When gaseous benzotriazole is calculated with CCSD(T)//ωB97X-D3(BJ) (remark: not checked against measurements; more diffuse functions might bind the anion more; the ion is at best metastable), the negative-ion vertical detachment energy is -0.10 eV. We ran ωB97M-V//ωB97X-D3(BJ) on gaseous Mo(NH2) (name: amidomolybdenum) (remark: not checked against measurements) and found that its negative-ion vertical detachment energy is 0.63 eV. We ran PBE0-D3(BJ)//ωB97X-D3(BJ) on gaseous CH2FCl (name: chlorofluoromethane) (remark: not checked against measurements; not a one-electron transition, so may not be a spectrum's first strong band) and found that its vertical photodetachment energy of the anion (loosely associated fragments) is 3.70 eV. When gaseous Mo(CNMe) (name: (methyl isocyanide)molybdenum) is calculated with ωB97M-V//ωB97X-D3(BJ) (remark: not checked against measurements; spin-contaminated), the negative-ion vertical detachment energy is 0.86 eV.